Computed values

crystal & symmetry & case & theory & formation enthalpy [eV] \\
\hline
GaAlBN$_{3}$ & Cc, no. 9 & neutral vacant Al site (Va$_{\mathrm{Al}}$), pure-element reservoirs, 36-atom supercell & hybrid DFT (HSE06) & 8.46 \\